Computed values

| Compound | Space group | Case | Theory | Remark | A_iso(¹³⁹La) [MHz] | ¹³⁹La dipolar hyperfine term A_dip (A∥ = A_iso + 2A_dip) [MHz] |
|---|---|---|---|---|---|---|
| hexagonal La2O3 | P-3m1 | interstitial O, charge -1, spin 1/2, about C2h symmetry, nucleus: La with 7 O at 2.35 to 2.72 Å, 4.82 Å from the atom with the most spin, mean of 2 alike | r²SCAN on HSE06 geometries | this charge is never the stable one; the isotropic part lacks core polarization | 45.9 | 8.47 |